DFT results

1. Bi3CoO7 (Ama2): r2SCAN+U second-order elastic constant C11 248 GPa, second-order elastic constant C12 81.0 GPa, second-order elastic constant C13 80.9 GPa, second-order elastic constant C22 195 GPa, second-order elastic constant C23 70.7 GPa, second-order elastic constant C33 217 GPa
2. Nb2Ru3Ir3 (Pmmm): DFT (r2SCAN) average QTAIM charge of Nb 1.52 e, average QTAIM charge of Ru -0.23 e, average QTAIM charge of Ir -0.78 e
3. La6Ir2PtAu3 (C2/m): DFT (r2SCAN) shear modulus G 25.8 GPa, tensile modulus 68.6 GPa, Poisson's ratio ν 0.33, density ρ 9.84 g/cm³, bulk modulus 66.1 GPa, A^U 0.77
4. Ba(VO)2(HSeO3)2(SeO3)2 (P21/c): r2SCAN+U size of the V NMR quadrupolar coupling C_Q 5.78 MHz, highest V NQR frequency 1.24 MHz, EFG V_zz (H) 2.89 ×10²¹ V/m², η of the EFG at H 0.17, size of the H NMR quadrupolar coupling C_Q 0.200 MHz, highest H NQR frequency 0.158 MHz
5. AlSbO3 (R-3): r2SCAN+rVV10 electron effective mass m_n* (density of states) 4.2 m_0, effective density of states in the conduction band at 300 K 2.2e+20 cm⁻³, energy difference between the first and second conduction bands 1.01 eV, effective mass (holes) 0.69 m_0, valence band DOS mass 0.66 m_0, N_v at 300 K 1.4e+19 cm⁻³
6. SrPd2Zn3 (Cmcm): DFT (r2SCAN) interband contribution to ε_2 at 0.5 eV 112, interband contribution to ε_2 at 0.75 eV 52, interband contribution to ε_2 at 1 eV 34, interband contribution to ε_2 at 1.25 eV 25, interband contribution to ε_2 at 1.5 eV 19, interband contribution to ε_2 at 2 eV 11
7. C2H14Cl2CuN10O14 (P-1): r2SCAN+rVV10 electron effective mass m_n* (density of states) 16 m_0, effective density of states in the conduction band at 300 K 1.6e+21 cm⁻³, E(next same-spin CB) − E(lowest CB) 1.11 eV, separation between the spin-up and spin-down conduction band minima 1.12 eV, valence band DOS mass 14 m_0, N_v at 300 K 1.3e+21 cm⁻³
8. Na2SrEuF8 (I-4m2): r2SCAN shifted to the HSE06 gap n_∞ 2.20, high-frequency relative permittivity 4.85, 589 nm refractive index 1.38, long-wavelength refractive-index anisotropy 0.373, birefringence at 589 nm 0.307, direct-transition absorption onset at α = 1 × 10⁴ cm⁻¹ 0.79 eV
9. Ba3O(CO4) (I4/mcm): DFT (r2SCAN) effective mass of conduction electrons within the a–b plane 1.0 m_0, electron effective mass along the c axis 0.52 m_0
10. VMnFeIr (F-43m): DFT (r2SCAN) electron occupation of the 5d subshell per iridium atom 8.0, occupied Ir 5d band centre relative to E_F -3.77 eV
11. Sc6NbO12 (R-3): DFT (r2SCAN) EFG V_zz (Sc) -4.02 ×10²¹ V/m², η of the EFG at Sc 0.84, size of the Sc NMR quadrupolar coupling C_Q 21.4 MHz, highest Sc NQR frequency 4.23 MHz, EFG V_zz (Nb) 7.90 ×10²¹ V/m², η of the EFG at Nb 0.00
12. SmCoSi3 (I4mm): DFT (r2SCAN) (remark: metallic, and in good metals electrons carry most of the heat) B/G 1.65, longitudinal wave speed c_L 6.16 km s⁻¹, shear wave velocity 3.57 km s⁻¹, mean acoustic wave velocity 3.96 km s⁻¹, θ_D 469 K, minimum lattice thermal conductivity 1.2 W/(m K)
13. Y2CrPt3Ge4 (P-4m2): DFT (r2SCAN) yttrium 4d density of states at the Fermi energy per eV per yttrium atom 0.44, chromium 3d density of states at the Fermi energy per eV per chromium atom 0.42, platinum 5d density of states at the Fermi energy per eV per platinum atom 0.18, germanium 4s density of states at the Fermi energy per eV per germanium atom 0.045, germanium 4p density of states at the Fermi energy per eV per germanium atom 0.23
14. Hf8Sb2As (C2/m): DFT (r2SCAN) EFG V_zz (Sb) -7.72 ×10²¹ V/m², η of the EFG at Sb 0.51, size of the Sb NMR quadrupolar coupling C_Q 101 MHz, highest Sb NQR frequency 29.1 MHz, EFG V_zz (As) 2.77 ×10²¹ V/m², η of the EFG at As 0.25
15. LaNi2Al (Pmma): DFT (r2SCAN) V/N 17.9 Å^3/atom
16. SrPd4AlSn2 (R-3m): DFT (r2SCAN) D(E_F) 0.41 per eV per atom
17. SrCa3Pd (Pm-3m): DFT (r2SCAN) wavelength of the reflectance dip 400 nm, reflectivity at the dip 32 %
18. Er5O4(SeO3)2Cl3 (C2/m): DFT (r2SCAN) effective hole mass parallel to b 0.68 m_0, a-axis hole mass m_h,a 18 m_0
19. La3TaPd12 (P4/mmm): DFT (r2SCAN) electronic density of states N(E_F) with SO coupling 0.16 per eV per atom
20. CoZnSb (F-43m): DFT (r2SCAN) spectral reflectance R(λ) at 450 nm 46 %, spectral reflectance R(λ) at 550 nm 50 %, spectral reflectance R(λ) at 633 nm 52 %, spectral reflectance R(λ) at 650 nm 50 %
21. C18H6S3 (P21): r2SCAN+rVV10 electron effective mass m_n* (density of states) 7.0 m_0, effective density of states in the conduction band at 300 K 4.7e+20 cm⁻³, energy difference between the first and second conduction bands 0.00 eV, effective mass (holes) 3.4 m_0, valence band DOS mass 3.2 m_0, N_v at 300 K 1.4e+20 cm⁻³
22. Zr4ZnP (P4/mcc): DFT (r2SCAN) zirconium 4d density of states at the Fermi energy per eV per zirconium atom 0.90, zinc 3d density of states at the Fermi energy per eV per zinc atom 0.026, phosphorus 3p density of states at the Fermi energy per eV per phosphorus atom 0.12
23. TaFeRu2 (P4/mmm): DFT (r2SCAN) EFG V_zz (Ru) -3.01 ×10²¹ V/m², η of the EFG at Ru 0.00, size of the Ru NMR quadrupolar coupling C_Q 33.5 MHz, highest Ru NQR frequency 10.0 MHz
24. HfTi2Pd4As4 (Pm): DFT (r2SCAN) (remark: metallic, and in good metals electrons carry most of the heat) B/G 2.54, longitudinal wave speed c_L 4.88 km s⁻¹, shear wave velocity 2.48 km s⁻¹, mean acoustic wave velocity 2.78 km s⁻¹, θ_D 322 K, minimum lattice thermal conductivity 0.83 W/(m K)
25. CdZnTeSe (R3m): r2SCAN+rVV10 shear modulus G 18.2 GPa, tensile modulus 48.6 GPa, Poisson's ratio ν 0.34, density ρ 5.65 g/cm³, bulk modulus 49.8 GPa, A^U 0.92
26. ScZrZnAl (P4mm): DFT (r2SCAN) shear modulus G 49.3 GPa, tensile modulus 126 GPa, Poisson's ratio ν 0.28, density ρ 5.06 g/cm³, bulk modulus 96.9 GPa, A^U 3.2
27. RhPtGe4 (C2/c): DFT (r2SCAN) ⟨ε_2^inter⟩ (800–2500 nm) 32
28. Mn(HF2)2 (Fddd): r2SCAN+U maximum sphere-projected spin moment 4.38 μB
29. SrAgIn11 (C2/m): DFT (r2SCAN) mean Sr Bader volume 23.4 Å^3, mean Ag Bader volume 21.9 Å^3, mean In Bader volume 27.6 Å^3
30. BaSr2PbS4 (Imma): r2SCAN shifted to the HSE06 gap+SOC RI at 589 nm (along a) 2.56, RI at 589 nm (along b) 2.58, index of refraction for c-polarized light (589 nm) 2.56
31. Cu4MnCl6F (F-43m): r2SCAN+U V/N 22.3 Å^3/atom
32. Ag2NiV2Te6 (P-1): r2SCAN+rVV10 total magnetic moment per atom 0.00 μB per atom